Computed values

Q: What does r2SCAN give for Al1 In1 Mg1 O4 (space group P4<sub>1</sub>22, No. 91)?
A: The highest polar longitudinal frequency is 762 cm-1.

Task: estimate the r2SCAN result for BiTaO4 (space group Pnc2).
Answer: largest shear thickness coupling k2 34.1 %, largest clamped film e31f 2.55 C/m² and largest harvesting figure 15.8 GPa